DFT results

LiCaSn in P6̄m2 by PBEsol → density of electronic states g(E) within roughly 0.2 eV on either side of the Fermi level 0.402 states/eV per atom
TaW₄Ru₃ in Cmmm, at the lattice parameters of TaW₄Mo₃ by PBE → density of electronic states g(E) within roughly 0.2 eV on either side of the Fermi level 1.272 states/eV per atom
MnFePtNi₅ in P4/mmm, (100) biaxial strain, ε = -2% by PBEsol → density of electronic states g(E) within roughly 0.2 eV on either side of the Fermi level 0.827 states/eV per atom, electron spin polarization in an energy window around EF -29.06 %, maximum local spin moment 3.229 Bohr magnetons, strain energy Es 8.987 meV atom⁻¹, average in-plane stress (tensile positive) -6.441 GPa
WReSe₄, 2D slab, biaxially strained in plane by +3.6% by PBEsol → density of electronic states g(E) within roughly 0.2 eV on either side of the Fermi level 0.354 states/eV per atom, strain energy Es 36.06 meV atom⁻¹, average in-plane stress σ2D (+ tensile, − compressive) 4.644 N/m
Zr₂CIn MAX phase by r2SCAN → density of electronic states g(E) within roughly 0.2 eV on either side of the Fermi level 0.268 states/eV per atom
Mo2Co in Fm-3m, at 6 GPa by PBEsol → density of electronic states g(E) within roughly 0.2 eV on either side of the Fermi level 1.200 states/eV per atom, average vF 3.542 10⁵ m/s
ZrMoS4 in P-6m2, -1.6% biaxial strain in the (0001) plane by PBE+D3(BJ) (remark: doubtful) → density of electronic states g(E) within roughly 0.2 eV on either side of the Fermi level 0.153 states/eV per atom
ZrPtSe₄ in P3̄m1 by PBE+D3(BJ) → density of electronic states g(E) within roughly 0.2 eV on either side of the Fermi level 0.173 states/eV per atom
ErYAgCd in F4̄3m by PBEsol → density of electronic states g(E) within roughly 0.2 eV on either side of the Fermi level 1.776 states/eV per atom, average vF 1.701 10⁵ m/s, electron spin polarization in an energy window around EF -64.75 %, maximum local spin moment 2.442 Bohr magnetons
In₂Te₂S in R3̄m by PBE+D3(BJ) → density of electronic states g(E) within roughly 0.2 eV on either side of the Fermi level 0.367 states/eV per atom
Si₄CGe₃ in Amm2, uniaxial ε_[010] = +1%, ε⊥ = 0 by LDA → density of electronic states g(E) within roughly 0.2 eV on either side of the Fermi level 0.108 states/eV per atom
TiTe₂, 2D slab, biaxially strained in plane by +3.6% by r2SCAN → density of electronic states g(E) within roughly 0.2 eV on either side of the Fermi level 0.322 states/eV per atom
L12 PdCu3 in Pm-3m, started as Pm-3m by r2SCAN → density of electronic states g(E) within roughly 0.2 eV on either side of the Fermi level 0.344 states/eV per atom
β-tin Si in I41/amd by PBE+D3 → density of electronic states g(E) within roughly 0.2 eV on either side of the Fermi level 0.353 states/eV per atom, average vF 12.61 10⁵ m/s
Ge2In2STe4 in Cm by PBEsol → density of electronic states g(E) within roughly 0.2 eV on either side of the Fermi level 0.301 states/eV per atom
Zr₂Nb₃C₂N₃ in I4mm, (100) biaxial strain, ε = +3% by RPBE → density of electronic states g(E) within roughly 0.2 eV on either side of the Fermi level 0.380 states/eV per atom